First-principles data

Formula  Symmetry  Functional  Remark  Formation energy [eV per atom]
PbZnSnTe3 (lead zinc tin telluride)  Imm2  HSE06  doubtful: it includes the strain energy of another functional's geometry  -0.30